Calculated properties

- 4H-SiC (#186), Ir substituting for Si (IrSi), 4H polytype, charge 0, spin 1/2, on the hexagonal site of Si, about Cs symmetry, nucleus: C with 3 Si at 1.84 to 1.86 Å and 1 Ir at 2.05 Å, 2.05 Å from the atom with the most spin: HSE06 A$_{iso}$(¹³C) 29.0 MHz, dipolar ¹³C hyperfine coupling constant T (A∥ = a$_{iso}$ + 2T) 12.1 MHz, integrated spin magnetization in the atom's Voronoi volume 0.135 electrons, spin-up minus spin-down s occupation in the atom's PAW sphere 0.006 electrons, l = 1 component of the spin population in the atom's PAW sphere 0.061 electrons
- O3≡Ge• dangling bond near the GeO$_{2}$/Ge(110) interface, 2.0 Å into the a-GeO$_{2}$ from interface 2: TASK (remark: one site in one model; the same calculation in HSE06 missed its lab check) effective correlation energy U for defect charge q = 0 0.90 eV
- bare bixbyite In2O3(111), surface In atom (bonded to 5 O, and to O of the adsorbate; 0.8 Å below the adsorbate-free surface's top heavy atom; one of 2 alike) beside intact adsorbed HCOOH, coverage 0.56 per nm²: r²SCAN ΔSCF on r²SCAN+rVV10 geometries (remark: at best metastable, as a reacted form is lower; a bond of the surface opens) In 3d5/2 chemical shift referenced to the substrate's own In 3d5/2 line -0.28 eV, initial-state contribution to the substrate-referenced indium 3d5/2 binding-energy shift -0.44 eV, In 3d5/2 XPS shift due to final-state effects, measured from the substrate's own peak 0.16 eV
- ordered Ga$_{0.75}$Al$_{0.25}$P (#215), Ru substituting for Al (RuAl), chemically ordered alloy: r2SCAN (remark: this charge state isn't settled) ruthenium Bader net charge at a total defect charge of -1 0.16 e
- amorphous Al2O3 on amorphous In3GaZn2O8, O atom (bonded to 3 Al at 1.79 to 1.94 Å; 4.3 Å from the defect's centre; 4.4 Å into the amorphous Al2O3 from the other interface) at an O vacancy (charge +2; 3.3 Å into the amorphous Al2O3 from the interface) in a stack: PBEsol ΔSCF on HSE06 geometries (remark: atoms' shifts narrowly missed their lab check; one small model of the interface; includes a wider rearrangement of the stack) O 1s core-level shift relative to the same atom in the defect-free structure 1.42 eV, O 1s core-level shift in the initial-state approximation, with respect to the same atom in the absence of the defect 1.47 eV, final-state (screening) contribution to the O 1s binding energy shift relative to the same atom in the defect-free structure -0.05 eV
- zinc-blende InP (F-43m), Mg on In's site next to Si on In's site, charge 0, Cs symmetry, local vibrational mode: the 3rd highest of 12 found about its light atoms: RPBE at r²SCAN's lattice (remark: further local modes may be missing) harmonic wavenumber for a supercell of 64 lattice sites with single-k-point sampling 408 cm⁻¹
- α-cristobalite SiO$_{2}$(101) at 4.9 NH$_{2}$/nm², etch step (*O)SiF3 + HCl(g) → *OH + SiClF3(g) (HCl breaking the last Si-O back bond; once the site has reacted with 2 HF), A$_{cell}$ = 1.63 nm²: r²SCAN+rVV10 (remark: not checked against measurements; the surface is metastable, as it has a lower form) reaction energy ΔE$_{r}$ (free reactants → free products) 0.71 eV, energy of reaction for the most favourable site examined, with reactants and products at infinite separation 0.49 eV, relative energy of the adsorbed product state (separated reactants = 0) 0.23 eV
- substitutional carbon defect (C_Si) near the SiO2-on-SiC interface (4H polytype, (1-100) plane), 0.3 Å from interface 1 in a-SiO2, coordinated by 1 C and 3 O: TASK (remark: one site in one model; a metastable level in HSE06; includes a wider rearrangement of the stack; involves a charge that breaks a bond of the interface's own; the same calculation in HSE06 missed its lab check) ε(-1/-2) − E$_{VBM}$, 4H-SiC 2.04 eV